Simulation summary

the transition state of the gas-phase reaction WF6 + Si(OCH3)(OSiH3)3 → W(CH3O)F5 + SiF(OSiH3)3, singlet path; second reactant: a molecular model of a methoxy group; surface modeled: silica / ωB97X-D3(BJ) / length of the developing silicon–fluorine bond: 1.85 Å / Mayer bond order (MBO) of the Si–F bond being formed: 0.53
2×1-reconstructed Ge(100) slab with both atoms of every dimer singly H-terminated, C atom (in C6H18HfN3; bonded to 3 H and N; one of 6 alike) of the adsorbed product of the step Ge-H* + Hf(NMe2)4 → Ge-Hf(NMe2)3* + HNMe2, 0.78 nm⁻² coverage / r2SCAN+rVV10 (remark: the product may have lower forms) / length of the shortest carbon–hydrogen bond: 1.09 Å / length of the longest carbon–hydrogen bond: 1.10 Å / C-N bond distance: 1.44 Å / vertical distance above the highest heavy atom of the adsorbate-free surface: 4.9 Å
bare m-HfO$_{2}$($\bar{1}$11) surface, ligand transfer O* + SOCl2 → O-SOCl* + Cl*, which hands Cl to a top Hf atom (originally bonded to 6 O), A = 1.31 nm² per surface cell / r2SCAN+rVV10 (remark: not checked against measurements; the ligand ends on another atom) / reaction energy referenced to the separated reactants: -3.23 eV
gas-phase dissociative electron attachment e⁻ + CuH(hfac) → CuH + hfac⁻, hfac: hexafluoroacetylacetonato / r2SCAN-D4//ωB97X-D3(BJ) (remark: not checked against measurements) / thermochemical threshold at 0 K: -0.89 eV
TaInS$_{2}$ in P$\bar{6}$m2, crystal structure from r2SCAN / r2SCAN + Boltzmann transport with a constant relaxation time (remark: this method missed its lab check on Hall coefficients for a constant mean free path; a component's sign depends on the scattering that is assumed; so anisotropic that a polycrystal's value can lie far from the mean) / 295 K ordinary Hall coeff. (low field, B along a, − for electrons, + for holes): 3.57 ×10⁻¹⁰ m³/C / low-field ordinary R$_{H}$ (295 K, H ∥ c): 0.852 ×10⁻¹⁰ m³/C / ordinary ⟨R$_{H}$⟩ (295 K, B → 0, orientation average): 2.67 ×10⁻¹⁰ m³/C
H-Si(100) surface (2×1, 1 H on each dimer atom), etch step (*Si)2(*SiH)SiF + HF(g) → (*Si)2SiF2 + *SiH2 (HF breaking the Si-Si dimer bond; doped with P; P in place of a subsurface Si, two bonds from the site), 1.18 nm² slab model / transition-state theory on r2SCAN+rVV10 (remark: this method missed its lab check on barriers; a state is metallic, and so sensitive to the k-mesh; for very heavy doping, and the dopant's effect is uncertain by about 0.1 eV) / log10 of the reaction rate per free site in s⁻¹ from the gas phase at 1 Torr and 25 °C: -14.3 / log10 of the reaction rate per free site in s⁻¹ from the gas phase at 1 Torr and 250 °C: -6.8 / log10 of the reaction rate per free site in s⁻¹ from the gas phase at 1 Torr and 600 °C: -2.7 / log base 10 of the per-second reaction rate constant of the adsorbed species at 25 °C: -10.9 / log base 10 of the per-second reaction rate constant of the adsorbed species at 250 °C: -0.9 / log base 10 of the per-second reaction rate constant of the adsorbed species at 600 °C: 4.4
β-Si$_{3}$N$_{4}$ (0001) surface with NH$_{2}$ and NH densities of 6.0 and 6.0 nm⁻², respectively, reaction N-SiH(NMe2)2* + N2H4 → N-SiH(NMe2)(NHNH2)* + HNMe2 (co-reactant's ligand exchange; following N-H* + SiH(NMe2)3 → N-SiH(NMe2)2* + HNMe2; the grafted Si is bonded to one NH of the surface), lateral cell area of 1.50 nm² / transition-state theory on HSE06-D3(BJ)//r2SCAN+rVV10 (remark: r2SCAN+rVV10 missed its lab check on barriers; a higher saddle may lie on the way) / log10[k(300 °C)/s⁻¹], starting from the adsorbed state: -1.5 / log10[k(400 °C)/s⁻¹], starting from the adsorbed state: 0.5
uncovered (0001) face of cobalt, C atom (bonded to 3 H and O) of intact adsorbed MeOH, 1.19 nm⁻² coverage / RPBE ΔSCF on r2SCAN+rVV10 geometries (remark: not checked against measurements) / core-level C 1s binding-energy shift (relative to C bonded to 3 H and O in gaseous MeOH, after adding the adsorbate-free surface's work function): -1.33 eV
Zn-O bond cleavage in Zn(OH)(H$_{2}$O)$_{2}$-OIn(OH)$_{2}$(H$_{2}$O) (a cluster model for In, Ga, Zn or Sn oxides such as IGZO or ITO) by HF$_{2}$⁻ in aqueous solution, 3 additional explicit water molecules, 1 M etchant, pathway in which the metal first binds the incoming group / r2SCAN-D4/SMD//B3LYP-D4 (remark: this method missed its lab check; includes the metal's uptake of water; the metal may hold too few waters; forms with a further bridge, which can be much lower, were left out) / Gibbs energy ΔG of the post-reactive complex relative to the reactants at infinite separation (25 °C): -17.4 kJ/mol
trimethyl(pyrrolidino)silane adsorbed on TiN(111), with a full layer of O in the places of the next N, 1.08 intact molecules per nm² / r2SCAN+rVV10 (remark: not checked against measurements; an idealized termination; a bond of the surface opens) / adsorption energy, negative when adsorption is favourable: -1.49 eV
MoO$_{2}$I on Si-terminated h-MoSi$_{2}$(10$\bar{1}$1) / r2SCAN+rVV10//rev-vdW-DF2 (remark: the same calculation in rev-vdW-DF2 missed its lab check) / surface binding energy of the adsorbate, E$_{b}$ (negative if bound): -5.27 eV / formation energy relative to Mo(s), HI(g), H$_{2}$O(g) and H$_{2}$(g): -3.37 eV
Ir single atom on freestanding 1H-MoS$_{2}$ (monolayer) with a 21.8° tilt grain boundary of 5-7 dislocation cores and S-S bonds, relaxed adsorption geometry / r2SCAN+rVV10 / Ir Bader charge: 0.09 e / local magnetic moment on the Ir atom from Hirshfeld partitioning: 0.24 μ_B / spin moment of the whole cell (N↑ − N↓): 1 μ_B / minimum Ir–S distance: 2.25 Å / minimum Ir–Mo distance: 2.68 Å